DFT results

Co₄Ru₃Ni (space group No. 115) by HSE12s (remark: doubtful: the run may have ended in a false, metastable or unconverged electronic or spin state) => N(E) within ~0.4 eV of EF 0.484 states/eV per atom, DOS spin polarization near EF -39.51 %, maximum local spin moment 2.348 μ_B
Ba₄PtPdBr₂ (space group No. 10), neutral Pd-on-Br antisite (Pd_Br) (site 2 of 2), 32-atom supercell by r2SCAN+SOC => N(E) within ~0.4 eV of EF 0.500 states/eV per atom
Sr₂TiOsO₆ (space group No. 225), neutral Os vacancy (V_Os), 40-atom supercell by HSE06 (remark: doubtful: the run may have ended in a false, metastable or unconverged electronic or spin state) => N(E) within ~0.4 eV of EF 0.251 states/eV per atom
LaPd4Ga (space group Cmmm) by PBEsol => N(E) within ~0.4 eV of EF 0.348 states/eV per atom
Mg₄IrZn (space group No. 140), Pt dopant on an Ir site (Pt_Ir), 1 in every 8 substituted by TM => N(E) within ~0.4 eV of EF 0.405 states/eV per atom
YCo₂Si₂ (space group No. 139), Ge dopant on a Si site (Ge_Si), 10% Ge-doped by r2SCAN => N(E) within ~0.4 eV of EF 0.541 states/eV per atom
rock-salt NbC (space group Fm-3m), Cl substituting for C, 1 in 16 by r2SCAN => N(E) within ~0.4 eV of EF 0.312 states/eV per atom
Rh₂CuGe (space group No. 225) by HISS => N(E) within ~0.4 eV of EF 0.247 states/eV per atom
Ni₃Cu₃S₈ (space group No. 166), Au dopant on a Cu site (Au_Cu) (6-fold site), 1 in every 6 substituted by r2SCAN+SOC => N(E) within ~0.4 eV of EF 0.615 states/eV per atom
CaNi2Ga (space group C2/m), Na substituting for Ca (20-fold site), 1 in 9 by r2SCAN => N(E) within ~0.4 eV of EF 0.499 states/eV per atom
Hf₂Ta₃Mo₃C₈ (space group No. 1), neutral Ta vacancy (V_Ta) (site 3 of 3), 32-atom supercell by HSE06 (remark: doubtful: the cells may differ in a second way, such as a distortion that only some of them made, so their differences needn't come from the stated change) => N(E) within ~0.4 eV of EF 0.185 states/eV per atom
Hf₂ZrTaS₈ (space group No. 10), Nb dopant on a Hf site (Nb_Hf) (site 1 of 2), 1 in every 4 substituted by r2SCAN+D3(BJ)+SOC => N(E) within ~0.4 eV of EF 0.365 states/eV per atom
Ru₂CuAl (space group No. 123) by BEEF-vdW => N(E) within ~0.4 eV of EF 0.978 states/eV per atom
Fe2CoSn3 (space group Cmmm) by HSE06 => N(E) within ~0.4 eV of EF 0.341 states/eV per atom, DOS spin polarization near EF -0.61 %, maximum local spin moment 3.071 μ_B
La₃Bi₂S (space group No. 164), Se dopant on a S site (Se_S), 1 in every 4 substituted by PBEsol => N(E) within ~0.4 eV of EF 0.383 states/eV per atom
Au₄Ag₇ (space group No. 187) by HSE06 => N(E) within ~0.4 eV of EF 0.235 states/eV per atom
Fe2Si3 (space group P-3m1) by rev-vdW-DF2 => N(E) within ~0.4 eV of EF 0.625 states/eV per atom
ordered Ge₀.₅Si₂Sn₀.₅C₂ (space group No. 8), Bi dopant on a Ge site (Bi_Ge), 1 in every 5 substituted by HSE06 => N(E) within ~0.4 eV of EF 0.095 states/eV per atom
SrPtAl2Si (space group I4mm), neutral Pt-on-Al antisite, 25-atom cell by HSE06 => N(E) within ~0.4 eV of EF 0.285 states/eV per atom
PdCuAg3Au3 (space group C2) by MS1 => N(E) within ~0.4 eV of EF 0.328 states/eV per atom
Hf₄Ti₄C₅ (space group No. 160) by r2SCAN+SOC (remark: doubtful: the average over energy may be far from the value at the Fermi level itself, and can even change the other way) => N(E) within ~0.4 eV of EF 0.436 states/eV per atom
TiCu₃Al₂ (space group No. 194), In dopant on an Al site (In_Al), 1 in every 12 substituted by PBEsol => N(E) within ~0.4 eV of EF 0.470 states/eV per atom
CrCo₂Ge (space group No. 225), neutral Ge vacancy (V_Ge), 32-atom supercell by SCAN+rVV10 => N(E) within ~0.4 eV of EF 0.595 states/eV per atom, DOS spin polarization near EF 66.65 %, cell spin magnetic moment 28.07 μ_B, maximum local spin moment 2.180 μ_B
NiAs-type titanium(II) selenide by mBEEF => N(E) within ~0.4 eV of EF 0.663 states/eV per atom
ordered Hf₂CSi₀.₅Ge₀.₅ (space group No. 187), neutral Hf vacancy (V_Hf) (site 2 of 2), 32-atom supercell by r2SCAN+rVV10 => N(E) within ~0.4 eV of EF 0.287 states/eV per atom
La₂Cu₄ZnSi₃ (space group No. 21), Pb dopant on a Si site (Pb_Si) (4-fold site), 1 in every 9 substituted by HISS => N(E) within ~0.4 eV of EF 0.318 states/eV per atom
D019 Fe₃Ga (space group No. 194), Pt dopant on a Fe site (Pt_Fe), 5.56% Pt-doped by r2SCAN+rVV10 => N(E) within ~0.4 eV of EF 0.573 states/eV per atom, DOS spin polarization near EF -41.75 %, cell spin magnetic moment 43.09 μ_B, maximum local spin moment 2.741 μ_B
TlPdF₃ (space group No. 221), neutral Tl vacancy (V_Tl), 40-atom supercell by HSE06 => N(E) within ~0.4 eV of EF 0.207 states/eV per atom
La₂NiCuGe₂ (space group No. 187), Lu dopant on a La site (Lu_La), 1 in every 8 substituted by SOGGA => N(E) within ~0.4 eV of EF 0.724 states/eV per atom
Ca2AuCuP2 (space group P-6m2), neutral P vacancy (next to 3 Cu), 24-atom cell by PBEsol => N(E) within ~0.4 eV of EF 0.336 states/eV per atom
V₂Te (space group No. 129), S dopant on a Te site (S_Te), 1 in every 8 substituted by mBEEF => N(E) within ~0.4 eV of EF 0.799 states/eV per atom
TaNbRu5Co (space group P4/mmm), neutral Nb-on-Ta antisite, 32-atom cell by r2SCAN => N(E) within ~0.4 eV of EF 1.060 states/eV per atom